Simulation summary

- Ca4IrO6 (R-3c), Y substituting for Ca (8-fold site), 1 in 16: GGA-PBEsol substitution energy -1.83 eV
- calcium monoaluminate (P2₁/m, No. 11), Na at the Al position (Na_Al) (site 1 of 2), 1 in 8: HSE (remark: doubtful: it includes the strain energy of another functional's geometry) substitution energy 9.65 eV
- MgZr₆Al (P4/mmm, No. 123), Sn at the Al position (Sn_Al), 1 in 4: r²SCAN substitution energy -0.41 eV
- Cd₃Hg₂Se₅ (Cm, No. 8), P at the Se position (P_Se) (site 3 of 5), 1 in 15: GGA-PBEsol substitution energy 1.73 eV
- Cd3HgS4 (P-4m2), P substituting for S (next to 4 Cd), 1 in 16: LDA (remark: doubtful: it includes the strain energy of another functional's geometry) substitution energy 2.36 eV
- Cs₃RbS₂ (P4̄m2, No. 115), Se at the S position (Se_S), 1 in 16: MS0 (remark: doubtful: it includes the strain energy of another functional's geometry) substitution energy -0.08 eV
- hexagonal cadmium(II) telluride, Cu at the Cd position (Cu_Cd), 1 in 18: r²SCAN substitution energy 1.54 eV
- Sn₃Ge₄Si₅ (Pm, No. 6), P at the Ge position (P_Ge) (next to 2 Ge and 2 Si), 1 in 8: PET-OMat-S (machine-learned potential) substitution energy 0.38 eV
- U₂Ir₂In (P4/mbm, No. 127), Cd at the In position (Cd_In), 1 in 6: r²SCAN (remark: doubtful: it includes the strain energy of another functional's geometry) substitution energy 0.57 eV
- CsAlTe2 (C2/c), Se substituting for Te, 1 in 24: HSE substitution energy -0.65 eV
- Y3TaO7 (P-1), P substituting for O (site 1 of 7), 1 in 28: GGA-PBEsol substitution energy 6.50 eV
- Y₂ScIn₃Se₆ (C2/m, No. 12), Tl at the In position (Tl_In) (site 2 of 2), 1 in 12: SevenNet-0 (machine-learned potential) substitution energy -0.36 eV